Computed values

With r²SCAN+U, we obtain for FeSnWO₆ (C2/c) a hole mass (along b) of 12 m_e and a hole mass (along c) of 26 m_e.
With r2SCAN, we obtain for LaYPtZn (Amm2) a nearest neighbours (Pt–Zn) of 2.75 Å, a nearest neighbours (Y–Zn) of 3.00 Å and a nearest neighbours (La–Pt) of 3.06 Å.
Calculations on Fe3Co2Pt4 (C2/m) with r2SCAN yield an elastic constant (C44) of 135 GPa, an elastic constant (C55) of 63.4 GPa, an elastic constant (C66) of 112 GPa, an elastic constant (C15) of 20.1 GPa, an elastic constant (C25) of 8.1 GPa and an elastic constant (C35) of -23.5 GPa.
Calculations on MnSeS (R3m) with r²SCAN+rVV10 yield a bulk over shear modulus of 1.75, a longitudinal sound speed of 3.71 km/s, a transverse sound speed of 2.11 km/s, a mean sound speed of 2.35 km/s, a Debye temperature of 258 K and a minimum lattice thermal conductivity of 0.60 W/(m K).
With r2SCAN, we obtain for Y2PdPt (P4/mmm) an interband ε2 (0.5 eV) of 23, an interband ε2 (0.75 eV) of 8.8, an interband ε2 (1 eV) of 6.1, an interband ε2 (1.25 eV) of 9.6, an interband ε2 (1.5 eV) of 11 and an interband ε2 (2 eV) of 7.8.
Calculations on SrHf(AsO₄)₂ (P3̄) with r2SCAN yield an elastic constant (C15) of -0.1 GPa.
Calculations on LiBi₂Cl₇ (P1̄) with r²SCAN+rVV10 yield an electron effective mass of 0.95 m_e.
With r2SCAN, we obtain for WRh₂Cu (Pmmn) a states at the Fermi level per eV per atom of its element (W 5d) of 0.51, a states at the Fermi level per eV per atom of its element (Rh 4d) of 0.37 and a states at the Fermi level per eV per atom of its element (Cu 3d) of 0.13.
With r2SCAN, we obtain for Fe₃CoNi₆ (P2₁/m) a plasma frequency of 5.53 eV, a rms Fermi velocity of 4.54 ×10⁵ m/s, a resistivity times mean free path of 12.1 ×10⁻¹⁶ Ω m², a lowest plasma frequency of 5.44 eV, a highest plasma frequency of 5.64 eV and a resistivity times mean free path along best axis of 10.7 ×10⁻¹⁶ Ω m².
With r2SCAN, we obtain for triclinic Gd₂Si₂O₇ a Curie Weiss temperature of -5.4 K.
With r2SCAN, we obtain for LaZrNi₂P₂ (P3̄m1) a nearest neighbours (Ni–P) of 2.22 Å, a nearest neighbours (Zr–Ni) of 2.80 Å and a nearest neighbours (La–P) of 3.10 Å.
With r2SCAN, we obtain for V₁₄WFe (Cmmm) a mean Bader basin volume (V) of 12.6 Å³, a mean Bader basin volume (W) of 20.1 Å³ and a mean Bader basin volume (Fe) of 15.6 Å³.